First-principles data

[r²SCAN] Pt at the Σ9 (114)[1-10] symmetric tilt grain boundary in bcc Mo, substituting for Mo 1.5 Å from the boundary plane, one solute atom per 0.84 nm² (remark: this method missed its lab check): segregation energy from substitutional solution in bulk molybdenum (negative when the solute is bound) = -1.08 eV